At the DFT-PBE level, pentatitanium trisilicide (Ti5Si3) [#140] shows a density of states within about 0.4 eV of the Fermi level of 1.028 states/eV per atom.

At the vdW-DF-C09 level, Ru4Rh2CoCuAl8 [#65] shows a density of states within about 0.4 eV of the Fermi level of 0.392 states/eV per atom.

According to DFT-PBE, NbTa3O8 [C2/m] (remark: doubtful: the average over energy may be far from the value at the Fermi level itself, and can even change the other way) has a density of states within about 0.4 eV of the Fermi level of 0.416 states/eV per atom.

According to DFT-PBEsol, LuBa2Cu3O6 [P4/mmm] (-2% biaxial strain in the (110) plane) has a density of states within about 0.4 eV of the Fermi level of 0.335 states/eV per atom, an energy relative to the unstrained cell of 6.955 meV/atom and a mean in-plane stress, positive in tension of -4.188 GPa.

At the SCAN level, Ta2Mo2Ge3Si5 [#38] shows a density of states within about 0.4 eV of the Fermi level of 0.277 states/eV per atom.

According to DFT-PBE, Co3NiSi8 [C2/m] (-1.5% biaxial strain in the (100) plane) has a density of states within about 0.4 eV of the Fermi level of 0.273 states/eV per atom, an energy relative to the unstrained cell of 6.082 meV/atom and a mean in-plane stress, positive in tension of -4.831 GPa.

According to DFT-r2SCAN, ZrMo2N3 [P6322] (+2.4% biaxial strain in the (11-20) plane) has a density of states within about 0.4 eV of the Fermi level of 0.381 states/eV per atom.

According to DFT-PBE, HfZr7N8 [#12] (biaxially strained by -0.75% in the (001) plane) has a density of states within about 0.4 eV of the Fermi level of 0.308 states/eV per atom.

At the PBE+D3(BJ) level, rock-salt cadmium oxide (remark: doubtful) shows a density of states within about 0.4 eV of the Fermi level of 0.043 states/eV per atom.

According to DFT-PBE, Ta4NbWCN5 [#6] (uniaxial strain ∥ [010]: +2.25%, transverse dimensions constant) has a density of states within about 0.4 eV of the Fermi level of 0.158 states/eV per atom, an energy relative to the unstrained cell of 11.29 meV/atom and a uniaxial stress, positive in tension of 13.75 GPa.

According to PBE+D3(BJ), W3VS4Se4 [#187] has a density of states within about 0.4 eV of the Fermi level of 0.215 states/eV per atom, a spin polarisation near the Fermi level of -24.72 % and a largest spin moment on one atom of 0.658 μB.

According to DFT-PBE, Ba3HfSn2S9 [#65] (in the Pb3HfSn2S9 lattice) (remark: doubtful) has a density of states within about 0.4 eV of the Fermi level of 0.223 states/eV per atom.

According to DFT-PBEsol, Tl5Te3 [#140] (biaxially strained by +2% in the (100) plane) has a density of states within about 0.4 eV of the Fermi level of 0.347 states/eV per atom, an energy relative to the unstrained cell of 4.090 meV/atom and a mean in-plane stress, positive in tension of 1.017 GPa.

According to WC, PtNi3Ge4 [#26] (+3% uniaxial deformation along [100]) has a density of states within about 0.4 eV of the Fermi level of 0.319 states/eV per atom and a uniaxial stress, positive in tension of 2.483 GPa.

At the AM05 level, HfZrN2 [#156] (remark: doubtful: the k-mesh, or the interpolation on it, may be too coarse) shows a density of states within about 0.4 eV of the Fermi level of 0.250 states/eV per atom.

According to DFT (LDA), WMoTe4 [#31] has a density of states within about 0.4 eV of the Fermi level of 0.334 states/eV per atom.

At the DFT-PBE level, NiAs-type vanadium monosulfide shows a density of states within about 0.4 eV of the Fermi level of 0.732 states/eV per atom.

According to DFT-PBE, Ti2TaWCo8 [R3m] (+1% biaxial strain in the (0001) plane) has a density of states within about 0.4 eV of the Fermi level of 1.547 states/eV per atom, a spin polarisation near the Fermi level of -11.61 %, a largest spin moment on one atom of 0.605 μB, an energy relative to the unstrained cell of 3.071 meV/atom and a mean in-plane stress, positive in tension of 4.222 GPa.

At the DFT-PBEsol level, AgAlSb4O12 [#10] (applied [100]–[010] shear of +2.25%) shows a density of states within about 0.4 eV of the Fermi level of 0.067 states/eV per atom, an energy relative to the unstrained cell of 0.712 meV/atom and a shear stress of 0.850 GPa.

At the DFT-r2SCAN level, Ti3MoS7Se [P3m1] shows a density of states within about 0.4 eV of the Fermi level of 0.226 states/eV per atom.

At the DFT-PBE level, FeCoSn2 [P6/mmm] (+3.6% biaxial strain in the (0001) plane, other dimensions held) shows a density of states within about 0.4 eV of the Fermi level of 0.873 states/eV per atom, a spin polarisation near the Fermi level of -10.34 %, a largest spin moment on one atom of 2.200 μB and a mean in-plane stress, positive in tension of 8.336 GPa.

At the DFT-r2SCAN level, Ta3V3B8 [#8] (biaxially strained by -1.2% in the (001) plane) shows a density of states within about 0.4 eV of the Fermi level of 0.326 states/eV per atom, an energy relative to the unstrained cell of 5.797 meV/atom and a mean in-plane stress, positive in tension of -8.169 GPa.

According to rev-vdW-DF2, TiMo3S4Se4 [Pmm2] (+2% biaxial strain in the (010) plane) (remark: doubtful: the average over energy may be far from the value at the Fermi level itself, and can even change the other way) has a density of states within about 0.4 eV of the Fermi level of 0.351 states/eV per atom.

According to DFT-r2SCAN, Hf4Ti3N7 [C2/m] (-2% uniaxial strain along [010]) has a density of states within about 0.4 eV of the Fermi level of 0.354 states/eV per atom, an energy relative to the unstrained cell of 6.178 meV/atom and a uniaxial stress, positive in tension of -9.157 GPa.